DFT (r2SCAN) run on Ni₇Fe₂Tb₃ [R3̄m, no. 166] (remark: 4f moments left out) finished: net magnetic moment = 0.00 μB/atom